Calculated properties

compound & space group & system & functional & remark & result \\
\hline
hydroxylated MgO(111), with 13.1 bridging OH per nm² & - & band of the symmetric Hf-N stretch of N bonded to two C and Hf (one mode per cell) at the reacting site after the step O-H* + Hf(NMe2)4 → O-Hf(NMe2)3* + HNMe2, 0.9 nm² cell & PBEsol & not checked against measurements; the product may have lower forms; less sure, as it couples to atoms that were held & infrared intensity (per cell, field normal to the surface) 6.1 km/mol \\
hydroxyl-terminated α-Al2O3(0001) (15.3 μ-OH/nm²) & - & band of the antisymmetric Al-O stretch of OH bonded to three Al (mixed with the skeletal bend at Al bonded to six O; one mode per cell) at the reacting site after the step O-SiMe3* + AlMe3 → O-AlMe2* + SiMe4 (earlier: SiMe3(NMe2) binds at O-H and loses NMe2 as HNMe2), 1.4 nm² cell & PBEsol & such values missed their lab check in r2SCAN+rVV10; the product may have lower forms; less sure, as it couples to atoms that were held & harmonic wavenumber 622 cm-1 \\
Co & Fm-3m & B-steps, running along a close-packed direction with triangular microfacets, on the (111) surface, unreconstructed, one layer high, from the vicinal (331) surface with terraces 5.0 Å wide, for the Co atom with 7 neighbours within 2.94 Å & PBEsol & - & outward displacement from the bulk site (normal to the vicinal surface) -0.11 Å; mean change in its bond lengths from the bulk -2.1 %; centre of its occupied d states (relative to the Fermi level) -2.00 eV; atomic magnetic moment 1.80 μB \\
O vacancy in the near-interface region of Al-doped HfO2/SiO2 on Si(001) & - & 0.8 Å into the amorphous SiO2 from interface 2, the first interface of SiO2 with HfO2, total charge +1, reaction: among the atoms of Si-H-Si, a step that breaks Si-H, O-Si and Hf-O and forms Si-Si, O-Hf, O-Hf, O-H, O-Hf and O-Al & r2SCAN & one path at one site in one model; a more direct path may be much lower; the products have a lower arrangement; the start differs between HSE06 and r2SCAN; only H's modes are counted; not checked against measurements & zero-point correction to the forward barrier (with hydrogen) -0.072 eV; zero-point correction to the forward barrier (with deuterium) -0.051 eV; zero-point correction to the reverse barrier (with hydrogen) -0.147 eV; zero-point correction to the reverse barrier (with deuterium) -0.104 eV; zero-point correction to the reaction energy (with hydrogen) 0.075 eV; zero-point correction to the reaction energy (with deuterium) 0.053 eV \\
bond-breaking step CO2* → CO* + O* on oxygen-precovered ruthenium (10-15), 8.9 O nm⁻² & - & 1.35 nm² cell & rev-vdW-DF2 & not checked against measurements; the layer rearranges into a higher form than its reference, and a lower one may exist; the search may have missed a lower arrangement of the layer & reaction energy (each species adsorbed separately) 0.15 eV \\
diamond(111), with one H on each top C atom & - & band of the rock of CH3 bonded to N (the 2nd highest in wavenumber of 4 such; 3 modes per cell) at the reacting site after the step C-H* + Hf(NMe2)4 → C-Hf(NMe2)3* + HNMe2, 0.9 nm² cell & PBEsol & not checked against measurements; the product may have lower forms & infrared intensity (per cell, field normal to the surface) 4.4 km/mol \\
rhombohedral AlF3 & - & Ag interstitial defect & r2SCAN & the spin is unsure; a lower state may be missing; the guest may have taken a host atom's site & unpaired electrons (charge -1) 0.0 \\
a shorted capacitor of wurtzite AlN (0001) between O-ended IrO2(101) electrodes & - & 8 cation planes thick, rutile IrO2 strained to fit the film, single domain, polarized from bottom to top, with one N vacancy in the outermost layer at the bottom interface, one per 50 Å², neutral cell & PBEsol on r²SCAN+rVV10 geometries & not checked against measurements; an electrode reconstructed & vacancy formation energy (relative to N2 at 0 K, uncorrected) 0.29 eV \\
isolated slab of 6 cation layers cleaved from bulk brookite TiO2 parallel to (010) & - & indexed on a 9.2 × 5.4 × 5.1 Å cell, with 5 H2O taken up on each face per 47 Å² cell & one-shot HSE06 on r²SCAN+rVV10 orbitals and geometries & the same calculation in r2SCAN+rVV10 missed its lab check & surface energy (mean of both faces, relative to the crystal and free H2O at 0 K) -0.39 J/m²; energy change from the bare film (per H2O taken up, negative if favorable) -0.763 eV \\
TiAlN2 & I41/amd & Ar migration by the interstitial mechanism, at rest Ar takes a site of N and pushes that atom out, at the highest saddle for diffusion in three dimensions, Ar next to 2 Al and 4 N and 2 Ti, host N displaced off the lattice sites & r2SCAN & - & shortest Ar-Al distance 2.08 Å; shortest Ar-N distance 2.12 Å; shortest Ar-Ti distance 2.20 Å; distance of Ar from the nearest ideal N site (a vacated one) 0.82 Å \\
monoclinic HfO2 & P21/c & Sr on Hf's site next to a vacancy of O, charge +1, spin 1/2, on the O site with 3 Hf at a mean 2.08 Å, about C1 symmetry, nucleus: O with 3 Hf at 2.05 to 2.19 Å, 2.38 Å from the atom with the most spin & PBEsol on HSE06 geometries & this charge is never the stable one & isotropic ¹⁷O hyperfine coupling a -21.6 MHz; axial ¹⁷O hyperfine coupling b (A∥ = a + 2b) -38.9 MHz; quadrupole coupling eQVzz/h of ¹⁷O -3.73 MHz; net spin on the atom (in its Voronoi cell) 0.251 electrons \\
the reaction SiHCl3* → SiCl3* + H* on Ni/Si-terminated NiSi(111) precovered with 1.9 (EtCp) per nm² & - & 1.54 nm² cell & r²SCAN+rVV10//rev-vdW-DF2 & the same calculation in rev-vdW-DF2 missed its lab check on clean surfaces' barriers; any barrier to entering the layer is left out; the saddle is mainly another motion than the bond's breaking & energy of the transition state relative to the gas-phase reactant -0.23 eV \\
a parallel bilayer of CdI2-type ZnCl2 on HfS2 in AbC BcA stacking & - & sites lettered from the bottom, anions in capitals, strained to a common lattice & rev-vdW-DF2 & not checked against measurements & valence band maximum relative to the vacuum above -6.407 eV; conduction band minimum relative to the vacuum above -5.323 eV \\
(Ca, Hf)-codoped Al0.67Sc0.33N in the rocksalt structure (4.17% and 4.17% of cation sites, respectively) & - & stress-free, one quasi-random Al28Sc16Hf2Ca2N48 cell & r2SCAN & the same calculation in HSE06 missed its lab check & calculated band gap (counting any defect levels) 1.39 eV \\
SiO2 (amorphous, surface OH: 4.1 nm⁻²) & - & band of the C-H stretch of CH3 bonded to C (one mode per cell) at the reacting site before the step (O)2Hf(NEtMe)2* + H2O → (O)2Hf(NEtMe)(OH)* + HNEtMe (earlier: Hf(NEtMe)4 binds at O-H and loses NEtMe as HNEtMe, then the grafted group loses NEtMe as HNEtMe to another O-H), 1.5 nm² cell & PBEsol & not checked against measurements; one small patch, and a learned potential made the glass; rough, from few k-points & infrared intensity (per cell, summed over both in-plane directions) 4.9 km/mol \\
ZnO & - & missing Zn atom adjacent to Zn-site Ga, net spin 1 μB at charge 0 and 0 μB at charge -1 & HISS & such values missed their lab check & emission width at 0 K (electron capture at charge 0) 0.49 eV \\
protolytic elimination of HF from SiF4 + (CH3)2NNH2 to form SiF3NHN(CH3)2 in the gas phase & - & - & CCSD(T)//ωB97X-D3(BJ) & the same calculation in ωB97M-V missed its lab check on activation energies & activation enthalpy at 298 K (from separated reactants, singlet path) 113.9 kJ/mol \\
the gas-phase protolysis TaH3Cp2 + PH3 → TaH2(PH2)Cp2 + H2 & - & - & transition-state theory with Eckart tunneling on ωB97M-V//ωB97X-D3(BJ) & this method missed its lab check on rates & log10 of the rate constant in cm³ molecule⁻¹ s⁻¹ (100 °C, high-pressure limit) -38.2; log10 of the rate constant in cm³ molecule⁻¹ s⁻¹ (200 °C, high-pressure limit) -32.8; log10 of the rate constant in cm³ molecule⁻¹ s⁻¹ (300 °C, high-pressure limit) -29.3; log10 of the rate constant in cm³ molecule⁻¹ s⁻¹ (400 °C, high-pressure limit) -26.8 \\
tetragonal (P42/nmc) HfO2:Y with Y at a cation-site fraction of 12.5% and compensating V_O at an O-site fraction of 3.12% & - & clamped to the polar phase's (111) plane at -2% biaxial strain, in its own lowest orientation, one quasi-random Hf28Y4O62 cell & HSE06 on r²SCAN+rVV10 geometries & not checked against measurements; the tetragonal cell is distorted, and is tetragonal only on average & highest filled level relative to the polar Pca21 film's (aligned at the anions) -0.01 eV; lowest empty level relative to the polar Pca21 film's (aligned at the anions) 0.50 eV \\
reaction Ru(dmbd)(CO)3* → Ru(CH3C(CH2)C(CH2)CH2)(CO)3* + H* on Al-terminated RuAl(100) precovered with 14.9 Al per nm² & - & 1.61 nm² cell, dmbd: 2,3-dimethylbutadiene & harmonic transition-state theory on RPBE//rev-vdW-DF2 & the barrier may be far too high, as the path may not begin at the reactant's lowest pose; the layer is metastable; DFT didn't follow the whole path; may be too fast, as any rise to the separated fragments isn't counted & log10 of the reaction probability per collision from the gas (300 °C) -26.3 \\
a-MgSiO3 & - & reaction Mg-O + H2 → Mg-H + H-O of one molecule with one Mg-O bond, at one 2.01 Å bond picked for a low transition state, with the attacked Mg bonded to 4 O, and the leaving O to 1 Si and 3 Mg at angles of 88°, 91° and 122° to the bond & r²SCAN+rVV10 & not checked against measurements; a learned potential made the glass; the search is unsure in glasses with a metal; includes a lasting rearrangement of the glass & energy of the molecule beside the bond before it reacts (relative to the free gas and the empty glass) 0.38 eV \\
bare (0001)-oriented titanium surface & - & ordered monolayer of the amine C10H6F17N (R-NH2 → RNH2*, R = 1H,1H,2H,2H-perfluorodecyl), 2.25 molecules per nm², 1 per cell & r²SCAN+rVV10 on rev-vdW-DF2 geometries & not checked against measurements; r2SCAN+rVV10's magnetism here may be an artefact; without spin, though the layer may be magnetic & reaction energy per molecule (from the uncoated surface and the gas, negative if favourable) -2.10 eV \\
surface reaction COOH_ads → CO_ads + OH_ads over Ir(100) & - & - & RPBE//rev-vdW-DF2 & - & activation barrier from the adsorbed reactant 0.51 eV \\
gaseous OiPr & - & name: isopropoxyl radical & binary-encounter-Bethe (BEB) theory on G0W0 levels//ωB97X-D3(BJ) & not checked against measurements & total electron-impact ionization cross section at 100 eV 9.82 Å²; total electron-impact ionization cross section at 200 eV 7.98 Å²; total electron-impact ionization cross section at 500 eV 4.76 Å²; total electron-impact ionization cross section at 1000 eV 2.91 Å² \\
Ru in fcc Rh (at the Σ5 (001) twist GB) & - & 1.38 solute atoms per nm² & r2SCAN & this method missed its lab check & segregation energy from its most stable site in bulk Rh (negative if bound) (most stable site) -0.07 eV \\
amorphous oxide of In and Ga in the atomic ratio 1:2 & - & Ga atom (bonded to 5 O; 3.36 Å from the defect) at interstitial H (charge -1; as H on metal; nearest metals Ga at 1.6 Å, Ga at 2.2 Å, Ga at 2.6 Å, In at 2.8 Å and Ga at 3.1 Å) & r2SCAN & not checked against measurements; a learned potential made the glass; usually not the lowest form at this charge; without the cell's charged background, about 0.2 eV higher per unit of positive charge; with the core hole its sign may differ & initial-state Ga 1s binding-energy shift (relative to its element's mean in the defect-free film) -0.15 eV; initial-state Ga 1s binding-energy shift (relative to the same atom without the defect) -0.01 eV \\
adsorbed rhodium cluster of 4 atoms on clean monoclinic ZrO2(-111) & - & unreacted with the surface & HSE06+D3(BJ)//r²SCAN+rVV10 & the same calculation in r2SCAN+rVV10 missed its lab check & energy of the heaped or upright form less the flat-lying form -0.65 eV \\
Si0.5Ge0.5(100)-p(2×2) buckled dimers + 13.1 Br/nm² (adsorbed on the bare surface) & - & removal of one surface atom as GeBr2(g), 1.23 nm² cell & r²SCAN+rVV10 & not checked against measurements; a rebuilt layer, which a real surface needn't reach; an upper bound; one random arrangement of the alloy & removal energy (at the easiest site found, with any ligands taken from the surface) 1.17 eV \\
Si2N2O & Cmc21 & F on O's site next to F on O's site, charge -1, spin 1/2, about Cs symmetry, nucleus: O with 2 Si at 1.63 to 1.64 Å, 3.86 Å from the atom with the most spin, mean of 2 alike & r²SCAN on HSE06 geometries & this charge is never the stable one; in a test radical the isotropic part was over 25% off the all-electron value & isotropic ¹⁷O hyperfine coupling a -5.17 MHz; axial ¹⁷O hyperfine coupling b (A∥ = a + 2b) -0.29 MHz \\
interstitial H near the interface of SiO2 on relaxed Si0.75Ge0.25(001) & - & 0.2 Å into the Si0.75Ge0.25 from interface 1, bonded to 2 Si at charge +1, bonded to 1 Si at charge -1 & TASK & one site in one model; its depth differs with its charge; the same calculation in HSE06 missed its lab check & transition level above valence band of Si0.75Ge0.25 (+1/-1) 0.56 eV \\
the reaction Ni(Me-amd)2(g) + 2 HCHO(g) → Ni(s) + 2 C2H2(g) + 4 HCN(g) + 2 CO(g) + 7 H2(g) & - & Me-amd: N,N'-dimethylacetamidinate & rev-vdW-DF2 & this method missed its lab check, putting depositions too far uphill & electronic reaction energy 12.24 eV; reaction free energy with each gas at 1 bar (200 °C) 2.44 eV; reaction free energy with each gas at 1 bar (300 °C) 0.79 eV; reaction free energy with each gas at 1 bar (400 °C) -0.88 eV \\
InP(110)-supported Zn_2 cluster (bare support) & - & lowest form found, unreacted with the surface & r²SCAN+rVV10 & this method missed its lab check; the intact adatom is only metastable & binding energy per atom against isolated adatoms (positive if bound) -0.07 eV; energy to detach one atom as an isolated adatom -0.14 eV \\